Calculated properties

crystal; space group; theory; remark; energy of mixing from CaLaAlS4 and CaLaGaS4 in the P21/m structure [meV/atom]
Ca₂La₂AlGaS₈; Pm; PBEsol0; doubtful: it includes the strain energy of another functional's geometry; 0.110